DFT results

formula & symmetry & case & theory & remark & result \\
\hline
interstitially incorporated H close to where an amorphous HfO$_2$ film meets a single layer of MoS$_2$ & - & 0.3 Å into the monolayer MoS2 from interface 1, bonded to 1 O at charge +1, bonded to 1 Hf at charge -1 & r2SCAN+rVV10 & one site in one model; shallow levels aren't counted & stable charge across the gap of monolayer MoS2 1 e \\
Fe & Im-3m & cleavage through a sheet of Pd on Fe sites in the (110) plane, 4.55 Pd per nm² or 1 per 4 primitive cells of the plane, neutral cell, cut between atomic planes 1.97 Å apart & DFT (PBEsol) & - & traction (at a rigid opening of 0.25 Å) 27.1 GPa; traction (at a rigid opening of 0.45 Å) 34.4 GPa; traction (at a rigid opening of 0.55 Å) 35.2 GPa; traction (at a rigid opening of 0.65 Å) 34.6 GPa; traction (at a rigid opening of 0.9 Å) 30.1 GPa; traction (at a rigid opening of 1.4 Å) 18.4 GPa \\
isolated neutral Cs–Pb atom pair & - & lowest-lying state found, measured from the free-atom dissociation limit & scalar-relativistic CCSD(T) & not checked against measurements; lacks spin-orbit coupling, which matters here & interaction energy (1.2 Å apart) 174.0 eV; interaction energy (1.3 Å apart) 118.9 eV; interaction energy (1.4 Å apart) 82.66 eV; interaction energy (1.5 Å apart) 58.21 eV; interaction energy (1.6 Å apart) 41.32 eV; interaction energy (1.8 Å apart) 21.04 eV \\
wurtzite GaN with 8.33% Y on the cation sublattice & - & (0001)-oriented film at +3% biaxial strain, single Ga$_{44}$Y$_4$N$_{48}$ special quasirandom structure & r2SCAN meta-GGA & not checked against measurements & lattice constant a 3.336 Å; lattice constant c 5.124 Å \\
Cu at the (10-12)[1-210] symmetric tilt grain boundary in hcp Ru & - & substituting for Ru 2.9 Å from the boundary plane, one solute atom per 0.69 nm² & r2SCAN meta-GGA & this method missed its lab check & segregation energy from a substitutional site in bulk Ru (negative if bound) -0.17 eV \\
p(2×2)-O/Ir(111) (0.25 ML, fcc hollow) & - & C atom (in C9H15Pt; bonded to 3 H and Pt; 5.4 Å above the adsorbate-free surface's top heavy atom) of the adsorbed product of the step Pt(MeCp)Me3 → C9H15Pt* + H* (Pt(MeCp)Me3 dissociates at a C-H bond of the ring's methyl), surface coverage 0.98 nm⁻² & r2SCAN on r2SCAN+rVV10 geometries & the product may have lower forms; a charge-transfer final state, so the main line may lie higher & Bader charge of C (with the core hole, counting its charge) -1.04 e; adsorbate's gain of Bader electrons with the core hole (which overstates the charge transfer) 0.82 \\
monoclinic hafnium oxide & - & Ru at the Hf position, charge 0, spin 1, about C1 symmetry, nucleus: O with 1 Ru at 1.98 Å and 2 Hf at 2.12 to 2.17 Å, 1.98 Å from the atom with the most spin & HSE06 hybrid DFT & - & isotropic ¹⁷O hyperfine coupling a -2.70 MHz; axial ¹⁷O hyperfine coupling b (A∥ = a + 2b) -7.86 MHz; quadrupole coupling eQVzz/h of ¹⁷O -4.89 MHz; field-gradient asymmetry η 0.08; net spin on the atom (in its Voronoi cell) 0.096 electrons; net s spin on the atom (in its PAW sphere) 0.001 electrons \\
conversion of surface-bound SiH$_4$ to surface-bound SiH$_3$ and one H adatom on Rh(111) with acac preadsorbed at an areal density of 1.3 nm⁻² & - & 1.57 nm² cell, acac: acetylacetonate & optB88-vdW//rev-vdW-DF2 & not checked against measurements; it may split as it lands; a bond is so stretched that an adsorbate may be little more than its pieces; an adsorbed state may be short-lived & reaction energy (each species adsorbed separately) -2.19 eV \\
substitutional Cl at the Ni site 3.3 Å below the Ni/Si-terminated NiSi(010) surface & - & axis convention b < a < c & rev-vdW-DF2 & this method missed its lab check on pure metals; metastable, as a structure with a displaced host atom lies lower & substitution energy (Cl taken from gaseous HCl minus ½ H2, Ni returned to ferromagnetic solid Ni) 4.78 eV; segregation energy (from the like site 5.0 Å deep, negative if this site is favored) -0.30 eV \\
Pca2₁ HfO$_2$ with 3.12% Ba on cation sites, compensated by vacancies on 1.56% of O sites & - & (001) film, -1% biaxial strain, Hf$_{31}$BaO$_{63}$ SQS cell, single domain, axis 1 = long axis, axis 3 ∥ P (fluorite reference) & r2SCAN+rVV10 & not checked against measurements & piezoelectric constant d33,f of a clamped film (along its normal) -2.92 pm/V \\
Mo(110) (clean surface) & - & reaction MoOCl4 → MoCl4* + O* at a full inhibitor layer of acetylacetone (enol) (bound by Hacac → C5H7O2* + ½ H2; 3.3 per nm²), 1.54 nm² supercell & r2SCAN+rVV10 & not checked against measurements; from a constrained structure, not a true saddle; the inhibitors move aside, over an unknown barrier & transition-state energy (relative to the separated reactants) -1.45 eV; shift of the transition-state energy by the inhibitor (inhibited less uninhibited surface, each at its best site) 4.83 eV \\
gaseous PtBr(CO) & - & name: bromo(carbonyl)platinum & CCSD(T)//ωB97X-D3(BJ) & not checked against measurements & vertical ionization energy 9.72 eV; adiabatic ionization energy 9.50 eV; anion vertical detachment energy 3.89 eV \\
Si cluster model Si(SiH$_3$)$_2$F-H undergoing Si-H oxidation by aqueous HO$_2$⁻ & - & 1 M etchant, +3 explicit H2O, multi-step oxidation & r2SCAN-D4/SMD//B3LYP-D4 & this method missed its lab check; no saddle was found, so a constrained structure stands in for it & Gibbs energy of the first transition state relative to the separated reactants (Si-O forms, 25 °C) 17.1 kJ/mol \\
elementary step CH$_3$CH$_2$C(O)CHCHCHCH* + O* → CH$_3$CHC(O)CHCHCHCH* + OH* on Ni(111) & - & - & rev-vdW-DF2 & not checked against measurements; close to its periodic image, so may depend on the cell's size & reaction energy (each species adsorbed separately) 0.04 eV \\
c-boron nitride & - & Cl at the N position, q = +2 & r2SCAN + T-matrix & not checked against measurements; the defect's scattering is probably a little low; a weak resonance can come from the cell's size & resonant phonon-scattering frequency 11 THz \\
substrate-free ZrO$_2$ film 3 cation layers thick, cut parallel to the (011) plane of the monoclinic P21/c crystal & - & adsorbate-free & r2SCAN+rVV10 & not checked against measurements & spacing between cation layers 1 and 2 (counted from the face with the higher vacuum level) 1.437 Å; spacing between cation layers 2 and 3 (counted from the face with the higher vacuum level) 2.051 Å \\